Simulation summary

## InMg₄Ni₃ (P4/mmm)
PET-OMat-S (machine-learned potential) results
shear modulus (Hill average): 30.49 GPa
Young's modulus (Hill average): 80.37 GPa
elastic constant C11: 111.9 GPa
elastic constant C12: 42.42 GPa
elastic constant C13: 68.15 GPa
elastic constant C33: 81.16 GPa

## As₂B₂GaN (P3m1)
r2SCAN results
shear modulus (Hill average): 119.2 GPa
Young's modulus (Hill average): 280.8 GPa
elastic constant C11: 327.7 GPa
elastic constant C12: 58.56 GPa
elastic constant C13: 44.65 GPa

## KNaNb₂S₆ (Cm)
MACE-MPA-0 (machine-learned potential) results
shear modulus (Hill average): 18.91 GPa
Young's modulus (Hill average): 48.13 GPa
Poisson's ratio (Hill average): 0.273
longitudinal speed of sound in a polycrystal: 4.412 km/s
transverse speed of sound in a polycrystal: 2.467 km/s
elastic Debye temperature: 285.3 K

## S₂SeTe₃Zn₆ (P3m1)
PET-OMat-S (machine-learned potential) results
shear modulus (Hill average): 23.66 GPa
Young's modulus (Hill average): 61.25 GPa
elastic constant C11: 85.98 GPa
elastic constant C12: 32.51 GPa
elastic constant C13: 28.19 GPa
elastic constant C33: 97.58 GPa

## B4As3N (P-43m)
GFN1-xTB (tight binding) results
shear modulus (Hill average): 148.8 GPa
Young's modulus (Hill average): 351.5 GPa
elastic constant C11: 341.3 GPa
elastic constant C12: 105.1 GPa
elastic constant C44: 173.5 GPa

## CuHfLa₃Se₇ (P6₃)
PET-OMat-S (machine-learned potential) results
shear modulus (Hill average): 17.95 GPa
Young's modulus (Hill average): 47.73 GPa
elastic constant C11: 81.94 GPa
elastic constant C12: 30.76 GPa
elastic constant C13: 39.79 GPa
elastic constant C33: 47.81 GPa

## La3Ta2N5O2 (I4/mmm)
MACE-MPA-0 (machine-learned potential) results
shear modulus (Hill average): 83.85 GPa
Young's modulus (Hill average): 218.1 GPa
elastic constant C11: 319.4 GPa
elastic constant C12: 110.8 GPa
elastic constant C13: 123.6 GPa
elastic constant C33: 288.0 GPa

## SnSi7 (P-4m2), on the lattice of GeSi7
PBEsol results
shear modulus (Hill average): 50.97 GPa
Young's modulus (Hill average): 132.1 GPa
elastic constant C11: 179.3 GPa
elastic constant C12: 62.77 GPa
elastic constant C13: 82.53 GPa
elastic constant C33: 155.6 GPa

## CaSnCl6 (R-3)
LDA results
shear modulus (Hill average): 15.37 GPa
Young's modulus (Hill average): 40.40 GPa
elastic constant C11: 56.76 GPa
elastic constant C12: 24.70 GPa
elastic constant C13: 27.25 GPa

## SSc₆Sn₂ (P3̄m1)
SevenNet-0 (machine-learned potential) results
shear modulus (Hill average): 13.49 GPa
Young's modulus (Hill average): 38.24 GPa
elastic constant C11: 100.9 GPa
elastic constant C12: 63.47 GPa
elastic constant C13: 66.91 GPa
elastic constant C33: 96.01 GPa

## AgIn₄Ni₂ (R3̄m)
SevenNet-0 (machine-learned potential) results
shear modulus (Hill average): 18.54 GPa
Young's modulus (Hill average): 51.33 GPa
elastic constant C11: 92.70 GPa
elastic constant C12: 60.70 GPa
elastic constant C13: 63.75 GPa
elastic constant C33: 106.2 GPa

## HfMoPdTi (P4mm)
PET-OMat-S (machine-learned potential) results
shear modulus (Hill average): 49.63 GPa
Young's modulus (Hill average): 134.4 GPa
elastic constant C11: 224.9 GPa
elastic constant C12: 136.1 GPa
elastic constant C13: 104.8 GPa
elastic constant C33: 240.8 GPa